Task: estimate the HSE06 hybrid DFT result for Pd substituting for Ni in Li2NiO3 [C2/m] (1 in 12).
Answer: calculated width of the largest electronic gap close to E<sub>F</sub> 2.876 eV and calculated highest occupied to lowest unoccupied eigenvalue gap 2.876 eV

Q: What does DFT (PBEsol) give for Cu1 Eu4 Ga8 Zn7 [I-42m] (remark: not the ground state)?
A: The spin polarization ratio near the Fermi energy is 74.75 %, the maximum spin magnetic moment on a single atom is 6.724 μ_B and the mixing enthalpy with respect to P4/nmm EuCu<sub>2</sub>Ga<sub>2</sub> and P4/nmm EuZn<sub>2</sub>Ga<sub>2</sub> is 3.838 meV/atom.

Q: What does HSE06 hybrid DFT give for In2AlPAs2 [P3m1]?
A: The calculated width of the largest electronic gap close to E<sub>F</sub> is 1.180 eV and the calculated highest occupied to lowest unoccupied eigenvalue gap is 1.180 eV.

Q: What does DFT (PBEsol) give for Au2 Mg1 Pd3 [Cmmm]?
A: The ΔE<sub>f</sub> is -0.35 eV per atom.

Task: estimate the DFT (PBEsol) result for the F6 K2 Zr1(110) surface [C2/c] (t<sub>film</sub> = 11.3 Å).
Answer: calculated band-gap energy 5.99 eV

Task: estimate the DFT-LDA result for the neutral aluminum vacancy (VAl) in Al1 Ir1 Mg1 Rh1 [F-43m] (32 atoms per supercell).
Answer: density of states within about 0.4 eV of the Fermi energy 0.509 states/eV per atom

Q: What does DFT (PBEsol) give for Nb substituting for W in a sheet of WO2F2 (25% Nb)?
A: The E<sub>vac</sub> − E<sub>F</sub> is 8.67 eV.

Task: estimate the SevenNet-l3i5 (machine-learned potential) result for a carbon substitutional on oxygen (CO) in La6 N1 O1 Sn2 [Fm-3m] (1 in every 4 substituted).
Answer: energy of substitution 5.19 eV

Task: estimate the PET-MAD-S 1.6 (machine-learned potential) result for Y2RuIn3 [P63/mmc] (remark: without LO-TO splitting).
Answer: highest Γ-point phonon frequency 232 cm^-1

Task: estimate the DFT (PBEsol) result for Al3 Ti1 Zr4 [Fmmm].
Answer: ΔE<sub>f</sub> -0.33 eV per atom

Task: estimate the MS-PBEl result for a bismuth substitutional on selenium (BiSe) (site 1 of 2) in Be1 Cd1 Se2 [Pna2<sub>1</sub>] (1 in every 16 substituted) (remark: doubtful: it includes the strain energy of another functional's geometry).
Answer: energy of substitution 3.21 eV

Q: What does PET-MAD-S 1.6 (machine-learned potential) give for Be3Zn3SiGe5As12 [C2]?
A: The G<sub>Hill</sub> is 45.72 GPa, the isotropic Young's modulus in the Voigt–Reuss–Hill (VRH) scheme is 112.2 GPa, the largest normal-mode wavenumber at the simulation cell's Brillouin-zone center is 511.7 cm^-1, the mixing enthalpy with respect to C2 BeZnSi<sub>2</sub>As<sub>4</sub> and C2 BeZnGe<sub>2</sub>As<sub>4</sub> is 0.104 meV/atom, the Poisson's ratio (Voigt–Reuss–Hill average) is 0.227 and the longitudinal wave velocity of the polycrystalline aggregate is 5.105 km/s.

Q: What does rMS-RPBEl give for a silver substitutional on lead (AgPb) in galena (PbS) (1 in every 16 substituted) (remark: doubtful: it includes the strain energy of another functional's geometry)?
A: The energy of substitution is 1.46 eV.

Task: estimate the HSE06 hybrid DFT result for the Be2 Cd1 Se3(010) surface [Fdd2] (t<sub>film</sub> = 5.8 Å).
Answer: surface energy σ 0.40 J m-2

Q: What does HSE06 hybrid DFT give for the (100) surface of Cu8In [I4/mmm] (7.8 Å film)?
A: The E<sub>vac</sub> − E<sub>F</sub> is 4.38 eV.

Q: What does optPBE-vdW give for Cu1 Nb1 Sn1 [Pnma]?
A: The density of states within about 0.4 eV of the Fermi energy is 0.339 states/eV per atom.

Task: estimate the MACE-MPA-0 (machine-learned potential) result for a niobium substitutional on titanium (Nb<sub>Ti</sub>) in Al2 Ti1 V1 [P4/mmm] (1 in every 9 substituted).
Answer: energy of substitution 0.04 eV

Task: estimate the PBEsol+DMFT result for the neutral selenium vacancy (VSe) (site 1 of 5) in Pt2 Se5 Te3 Ti2 [P3m1] (36 atoms per supercell).
Answer: largest screened d-shell local moment in the paramagnetic phase 0.512 μ_B and instantaneous d-shell moment (maximum over sites) 1.572 μ_B

Task: estimate the r2SCAN meta-GGA result for the Fe2 Pd1 Pt1(110) surface [P4/mmm] (t<sub>film</sub> = 9.5 Å).
Answer: E<sub>vac</sub> − E<sub>F</sub> 4.71 eV

Q: What does HSE06 hybrid DFT give for the Ag1 S1 Sr1 Te2 Y1(010) surface [Cmcm] (t<sub>film</sub> = 7.1 Å)?
A: The calculated band-gap energy is 1.78 eV.

Q: What does GAM give for the Se3 Ta2(110) surface [P2<sub>1</sub>/m] (t<sub>film</sub> = 11.9 Å)?
A: The density of states within about 0.2 eV of the Fermi energy is 0.336 states/eV per atom.

Q: What does AM05 give for a chlorine substitutional on selenium (ClSe) in Al2 Se2 Te1 [I4<sub>1</sub>md] (1 in every 16 substituted)?
A: The calculated width of the largest electronic gap close to E<sub>F</sub> is 1.708 eV and the calculated highest occupied to lowest unoccupied eigenvalue gap is 0.000 eV.

Task: estimate the DFT-LDA result for the neutral tantalum vacancy (VTa) in Ba4 Li1 O12 Ta3 [Im-3m] (40 atoms per supercell).
Answer: net μ<sub>spin</sub> per cell 5 μ_B and maximum spin magnetic moment on a single atom 0.794 μ_B

Q: What does PBEsol+DMFT give for a gold substitutional on silicon (AuSi) in L12 Ni<sub>3</sub>Si (1 in every 8 substituted)?
A: The largest screened d-shell local moment in the paramagnetic phase is 0.110 μ_B and the instantaneous d-shell moment (maximum over sites) is 1.006 μ_B.